Simulation summary

gaseous Mo(NtBu)2Br2, name: dibromobis(tert-butylimido)molybdenum / G0W0@ωB97X-D3(BJ)//ωB97X-D3(BJ) (remark: not checked against measurements) / ionisation energy of occupied level 7, counted from the highest, degenerate levels grouped: 11.7 eV / ionisation energy of occupied level 8, counted from the highest, degenerate levels grouped: 11.9 eV / ionisation energy of occupied level 9, counted from the highest, degenerate levels grouped: 12.0 eV / ionisation energy of occupied level 10, counted from the highest, degenerate levels grouped: 12.3 eV / ionisation energy of occupied level 11, counted from the highest, degenerate levels grouped: 12.7 eV / ionisation energy of occupied level 12, counted from the highest, degenerate levels grouped: 13.3 eV
initially bare amorphous HfO<sub>2</sub>, with O replaced by 2 F at 0.8 per nm², recoil ejection of F from the surface, 9.467 eV F recoil perpendicular to and away from the surface, site 0.57 Å below the outermost atom, 2 F–Hf surface bonds, cell area 1.19 nm², 0 K, one run / r²SCAN molecular dynamics (remark: the fragment may still share charge with the slab where its flight was stopped; a learned potential made the glass) / attractive force drawing F back to the surface after 50.77 fs: 0.73 eV/Å / attractive force drawing F back to the surface after 60.87 fs: 0.52 eV/Å
CuAl [C2/m], F at a vacancy of Cu near Cu on Al's site, on one Al 2d site, cell angle β = 125° / r²SCAN + defect scattering theory (remark: not checked against measurements; another form has nearly the same energy) / direction-averaged residual resistivity per atomic percent in the dilute limit: 20.5 μΩ cm per at.% / dρ_0,a/dc (c → 0): 24.3 μΩ cm per at.% / dρ_0,b/dc (c → 0): 18.6 μΩ cm per at.% / Δρ<sub>0</sub>,c per at.% in the dilute limit: 17.2 μΩ cm per at.%
Cu on the Mo site at the tetragonal MoSi<sub>2</sub>(110)‖β-Si<sub>3</sub>N<sub>4</sub>(0001) coincidence interface, 0.53 nm² of interface per solute atom, surface cell ratio 3:1, relative rotation 29.9°, residual Si<sub>3</sub>N<sub>4</sub> strain 3.1% / 2.8% / r2SCAN meta-GGA (remark: this method missed its lab check; an idealized interface, with no sites tried inside the Si3N4; the fracture surfaces are metastable; includes a transfer of charge that parted faces wouldn't have) / ΔW<sub>sep</sub> per solute atom (Rice-Wang), solute on the Si<sub>3</sub>N<sub>4</sub> fracture surface, negative for embrittlement: 2.07 eV / change in ideal work of separation per unit area on solute segregation, solute remaining on the Si<sub>3</sub>N<sub>4</sub> surface: 0.62 J m-2
bimolecular gas-phase exchange NbHF<sub>4</sub> + SiH<sub>4</sub> → NbH<sub>2</sub>F<sub>3</sub> + SiH<sub>3</sub>F / CCSD(T)//ωB97X-D3(BJ) (remark: not checked against measurements; its basis overbinds saddles with such heavy atoms, so the barrier is probably too low) / enthalpy of the singlet transition state relative to the separated reactants at 298 K: 70.4 kJ/mol
silylated SiO<sub>2</sub> (α-cristobalite, (101) face) with 2.4 –OSi(CH₃)₃ and 2.4 residual OH per nm², F atom (bonded to Si; one of 2 alike) of intact adsorbed SiF2, surface coverage 0.61 nm⁻² / HSE06 ΔSCF on r²SCAN+rVV10 geometries (remark: not checked against measurements; one of several forms of this termination; at best metastable, as a reacted form is lower) / F 1s binding energy shift relative to F bonded to Si in gas-phase SiF<sub>2</sub>: -2.54 eV
Ti<sub>3</sub>SiC<sub>2</sub> [P6<sub>3</sub>/mmc], rhenium diffusion via vacancies, Si-site substitutional–vacancy pair, vacancy also on the Si site / RPBE on r²SCAN geometries (remark: not checked against measurements) / solute–vacancy binding energy (positive = attractive): 0.01 eV
alpha-Al<sub>2</sub>O<sub>3</sub> [R-3c], Hg<sub>Al</sub> defect, spin magnetic moments of 0 and 1 μB in charge states -1 and -2, respectively / HISS / ΔQ (-1/-2): 2.17 amu^½ Å / maximum displacement of any atom between the q = -1 and q = -2 geometries: 0.13 Å
amorphous indium gallium zinc oxide with an atomic ratio of In:Ga:Zn = 3:1:1, Ga atom (bonded to 5 O; 2.96 Å from the defect) at interstitial H (charge +1; as a hydroxyl; nearest metals In at 2.4 Å, Zn at 2.6 Å, In at 2.6 Å, In at 2.9 Å and Ga at 3.0 Å) / r2SCAN meta-GGA (remark: not checked against measurements; a learned potential made the glass; without the cell's charged background, about 0.2 eV higher per unit of positive charge; with the core hole its sign may differ) / initial-state gallium 1s core-electron binding energy minus its mean value in the film without defects: 0.14 eV / Ga 1s binding energy shift in the initial-state approximation, relative to the same atom without the defect: 0.04 eV
hcp Ru (20-21)[1-210] symmetric tilt grain boundary containing Mg, one solute per 0.72 nm² of boundary area / r2SCAN meta-GGA (remark: not checked against measurements; the host has moments that may be an artifact) / energy change on moving the solute from a substitutional site in bulk Ru to the free-surface site where cleavage leaves it: -1.94 eV
WC [P-6m2], P bound to the W vacancy, phosphorus with 3 C and 1 W in its coordination shell / PBEsol on rescaled r²SCAN geometries (remark: not checked against measurements; the small cell strains the interstitial, raising its energy) / interstitial P–vacancy binding energy without zero-point correction (positive = attractive): 7.15 eV / zero-point-corrected vacancy binding energy E<sub>bind</sub> of interstitial P (ZPE from r2SCAN, positive when binding is favorable): 7.20 eV
amorphous indium gallium zinc oxide with an atomic ratio of In:Ga:Zn = 2:1:2, In atom (bonded to 6 O at 2.14 to 2.21 Å), pristine, quenched model 6 / r2SCAN meta-GGA (remark: such values missed their lab check, which had only other elements; a learned potential made the glass) / indium-115 quadrupolar coupling C_Q: -104 MHz / EFG tensor asymmetry: 0.29
amorphous GaZnO_x (Ga/Zn = 1/2), Zn atom (bonded to 4 O; 3.80 Å from the defect) at an O vacancy (charge 0; the missing O was bonded to 1 Ga and 3 Zn; nearest metals Zn at 1.6 Å, Zn at 1.7 Å, Ga at 1.8 Å, Zn at 2.3 Å and Zn at 3.5 Å) / r2SCAN meta-GGA (remark: not checked against measurements; a learned potential made the glass; with the core hole its sign may differ) / initial-state zinc 1s core-electron binding energy minus its mean value in the film without defects: 0.20 eV / Zn 1s binding energy shift in the initial-state approximation, relative to the same atom without the defect: -0.06 eV
ZnTe (space group F-43m) doped with 5.6×10²⁰ cm⁻³ Ga occupying 3.12% of the Zn sublattice, ordered doping with neutral centers, lattice parameters constrained to undoped r2SCAN+rVV10 values, excluding spin-orbit coupling / r2SCAN meta-GGA (remark: not checked against measurements; its carriers are neither clearly free nor bound; the conduction band edge is ill-defined) / change in energy on doping of the lowest minority-spin level arising from the splitting of the conduction band edge: -0.306 eV / spectral wt. (lowest CB-edge sublevel, minority spin): 37 % / ΔE<sub>CBM</sub> (doped − undoped, 2nd-lowest sublevel, minority spin): 0.085 eV / spectral weight of the 2nd-lowest sublevel of the split CB edge for minority spin: 60 %
amorphous Ga-Zn oxide (Ga:Zn = 5:1), O atom (bonded to 2 Ga and 1 Zn; 1.89 Å from the defect) at interstitial H (charge +1; as a hydroxyl; nearest metals Ga at 2.4 Å, Ga at 2.4 Å, Ga at 2.5 Å, Ga at 2.9 Å and Zn at 3.1 Å) / r2SCAN meta-GGA (remark: such values missed their lab check; a learned potential made the glass) / ¹⁷O quadrupole coupling C_Q (eQV_zz/h): -4.88 MHz / EFG tensor asymmetry: 0.73
hydroxylated hexagonal La2O3(0001), with 10.0 OH per nm², band of the Hf-O stretch of O bonded to Hf and three La (mixed with the La-O stretch of O bonded to Hf and three La; one mode per cell) at the reacting site after the step O-H* + HfCl4 → O-HfCl3* + HCl, 1.2 nm² cell / rev-vdW-DF2 (remark: such values missed their lab check in r2SCAN+rVV10; one of several forms of this termination; the product may have lower forms) / harmonic wavenumber: 636 cm⁻¹
reaction MoBr<sub>4</sub>(a) + H(a) → MoBr<sub>3</sub>(a) + HBr(a) on Si-terminated (112) tetragonal MoSi<sub>2</sub> precovered to 7.3 H per nm², lateral cell area: 1.24 nm² / harmonic transition-state theory on r²SCAN+rVV10//rev-vdW-DF2 (remark: the same calculation in rev-vdW-DF2 missed its lab check on clean surfaces' barriers; the surface itself rearranges; the layer rearranges into a higher form than its reference, and a lower one may exist; only an estimate, as no saddle converged; may be too fast, as any rise to the separated fragments isn't counted) / log₁₀(k<sub>1</sub>/s⁻¹), forward step, per site with θ = 1 for each adsorbed reactant, T = 200 °C: -8.7 / log₁₀(k<sub>1</sub>/s⁻¹), forward step, per site with θ = 1 for each adsorbed reactant, T = 300 °C: -4.7 / log₁₀(k<sub>1</sub>/s⁻¹), forward step, per site with θ = 1 for each adsorbed reactant, T = 400 °C: -1.9
Nb [Im-3m], Nb-site Ir impurity at the edge dislocation (b = 1/2⟨111⟩), Burgers vector b = 1/2⟨111⟩, ξ = ⟨112⟩, glide on (110), linear defect density of 1 per 8.0 Å / DFT (PBEsol) / nearest-neighbor distance of Ir in the bulk: 2.79 Å / Löwdin atomic charge on Ir (bulk): 0.27 e
Ag in place of one Ni atom 4.3 Å below the Al-terminated NiAl(100) surface / rev-vdW-DF2 (remark: run without spin, though it may be magnetic) / Ag z-coordinate relative to the top atoms of the clean slab (positive towards vacuum): -4.23 Å / displacement Δr of Ag from its nominal lattice site: 0.08 Å / nearest Ag–Al separation: 2.60 Å / nearest Ag–Ni separation: 2.84 Å / atoms-in-molecules (AIM) charge of silver: -1.50 e / maximum host-atom displacement: 0.22 Å
a single Pd adatom on Pt(100) / transition-state theory on RPBE with r²SCAN+rVV10's prefactor (remark: the same calculation in r2SCAN+rVV10 missed its lab check on barriers) / per-path rate constant for hopping in the lowest-barrier direction at 25 °C: 1.6 s⁻¹ / per-path rate constant for hopping in the lowest-barrier direction at 100 °C: 460 s⁻¹ / per-path rate constant for hopping in the lowest-barrier direction at 250 °C: 290000 s⁻¹ / per-path rate constant for hopping in the lowest-barrier direction at 400 °C: 1e+07 s⁻¹
Re atom inserted into amorphous Ru<sub>46</sub>W<sub>28</sub>N<sub>26</sub>, atom relaxed after insertion at the largest voids, unweighted mean over sites / r2SCAN meta-GGA (remark: not checked against measurements; a learned potential made the glass; an estimate, as the glass settled further at some sites) / heat of solution relative to bulk Re: 0.91 eV
ZrC [Fm-3m], Pd<sub>Zr</sub> defect, rich limits from the elemental reference phases or the onset of spontaneous vacancy formation, neglecting secondary compound phases / optB86b-vdW on r²SCAN geometries (remark: not checked against measurements) / dissolution energy of Pd from bulk Pd (Zr-rich): 4.57 eV / dissolution energy of Pd from bulk Pd (C-rich): 3.39 eV
(111) face of Ge with one Ge–H bond per top-layer atom, ordered monolayer of the alkyne C14H26 (Ge-H* + R-C≡CH → Ge-CH=CHR*, R = dodecyl), 3.61 molecules/nm², 1 per cell / rev-vdW-DF2 (remark: this kind of calculation missed its lab check) / adlayer thickness from the outermost atom of the uncoated surface to that of the adsorbates, disregarding hydrogen: 12.2 Å
rutile GeO<sub>2</sub> [P4<sub>2</sub>/mnm], Al<sub>Ge</sub>–Al<sub>Ge</sub> complex, charge -1, spin 1/2, about Cs symmetry, nucleus: Al with 6 O at 1.84 to 1.97 Å, part of the defect, 1.97 Å from the atom with the most spin / DD-PBE0 on HSE06 geometries / ²⁷Al nuclear quadrupole coupling constant (NQCC): -4.27 MHz / net unpaired spin inside the atomic Voronoi polyhedron: -0.006 electrons